First-principles data

Calculations on KNaZn2F6 (Fm-3m) (+1.5% uniaxial strain along [001]) with SevenNet-l3i5 (machine-learned potential) yield an E_strained − E_unstrained of 0.951 meV per atom and an axial stress under uniaxial loading (tensile positive) of 1.456 GPa.